RPA@PBEsol run on Co2SiZn in P4/mmm (remark: doubtful: it includes the strain energy of another functional's geometry) finished: E_form = -0.26 eV/atom
r2SCAN+rVV10+SOC run on NbIrSi in Pnma finished: E_form = -0.93 eV/atom
MACE-MPA-0 (machine-learned potential) run on NiTa in Pmma finished: E_form = -0.17 eV/atom
DFT-PBEsol run on MoFe3Co in Cm finished: E_form = 0.06 eV/atom
DFT-r2SCAN run on CoNiTa4 in Cmme, 1/1 superlattice finished: E_form = -0.21 eV/atom
SevenNet-l3i5 (machine-learned potential) run on Co4HfZn in F-43m finished: E_form = -0.29 eV/atom
BEEF-vdW run on Ir2Ta3Zr3 in R32 finished: E_form = -0.40 eV/atom
DFT-PBEsol run on AlTe (aluminium monotelluride) in P63/mmc finished: E_form = -0.22 eV/atom
DFT-HSE06 run on BaCaCuLiO4 in Pmm2, 2/2 superlattice finished: E_form = -1.90 eV/atom
MACE-MPA-0 (machine-learned potential) run on Cu6LiPd in P4/mmm, 1/1 superlattice finished: E_form = -0.07 eV/atom
DFT-r2SCAN run on PdPtY6Zn4 in Pmmm, 2/2 superlattice finished: E_form = -0.66 eV/atom
DFT-HSE06 run on Ba2Cd in I4/mmm (remark: doubtful: it includes the strain energy of another functional's geometry) finished: E_form = -0.24 eV/atom
DFT-HSE06 run on BiLiSrTe3 in P21/m finished: E_form = -1.00 eV/atom
DFT-PBEsol run on Co3Ir4Ni3 in Pmmn, 2/2 superlattice finished: E_form = 0.05 eV/atom
PET-OMat-S (machine-learned potential) run on ScTe (scandium monotelluride) in P63/mmc finished: E_form = -1.15 eV/atom
DFT-r2SCAN run on ordered Ba0.5Sr0.5Sb2 in P-1, 2/2 superlattice finished: E_form = -0.84 eV/atom
r2SCAN+D3(BJ) run on BCuHg2S2Se2 in C2, 1/1 superlattice (remark: doubtful: it includes the strain energy of another functional's geometry) finished: E_form = -0.30 eV/atom
DFT-PBEsol run on AgBi in Pmma finished: E_form = 0.04 eV/atom
PET-OMAD-S (machine-learned potential) run on CuHf2Pd in Pmm2, 3/3 superlattice finished: E_form = -0.42 eV/atom
PET-OMat-S (machine-learned potential) run on AuHf3 in P4/mmm finished: E_form = -0.31 eV/atom
optPBE-vdW run on Cr2HfZrTa2C6 in Pmm2, 1 + 1 superlattice (remark: doubtful: it includes the strain energy of another functional's geometry) finished: E_form = -0.47 eV/atom
PET-MAD-S 1.6 (machine-learned potential) run on CN2Zr4 in I-4m2 finished: E_form = -1.53 eV/atom
r2SCAN+SOC run on BaSrAu2P2 in Pmm2, 2 + 2 superlattice (remark: doubtful: it includes the strain energy of another functional's geometry) finished: E_form = -0.96 eV/atom
DFT-PBEsol run on ZrSnS2TeSe in Cc, 1 + 1 superlattice finished: E_form = -0.80 eV/atom